formula, system, functional, remark, result
α-cristobalite SiO2(101) with a single-silanol density of 4.9 nm⁻², "band of the bend of OH bonded to Si (the highest in wavenumber of 3 such; one mode per cell) at the reacting site after the step O-H* + Si(nPr)(OMe)3 → O-Si(nPr)(OMe)2* + MeOH, 1.6 nm² cell", r²SCAN+rVV10, such values missed their lab check in r2SCAN+rVV10; the product may have lower forms, harmonic frequency 1051 1/cm; harmonic vibrational frequency upon H-to-D isotopic substitution 783 1/cm
elemental silicon, "nearest-neighbor Pt_Si–F_i pair, charge -1, C1 but nearly Cs symmetry, local vibrational mode: the only one found about its light atoms, mainly a stretch of Si-F", PBEsol at r²SCAN's lattice, further local modes may be missing, vibrational wavenumber in the harmonic approximation using a cell with 64 sites and a single k point 709 1/cm